Calculated properties

compound & symmetry & method & bulk modulus B [GPa] \\
\hline
Ni5CoFe2 & Pmmm & EAM (force field) & 160 \\
AlV2 & P42/mnm & GGA-PBE & 158 \\
Ni2AgSn & Fm-3m & PET-OMat-S (machine-learned potential) & 133 \\
SnSi6C7 & R3m & SevenNet-0+D3(BJ) (machine-learned potential) & 194 \\
CdSnSeTe & P4/mmm & LDA & 60 \\
YH2F & P4/mmm & PET-MAD-S 1.6 (machine-learned potential) & 50 \\
Fe3Pd2 & R-3m & EAM (force field) & 155 \\
Ta4RhAl11 & C222 & MACE-MPA-0 (machine-learned potential) & 171 \\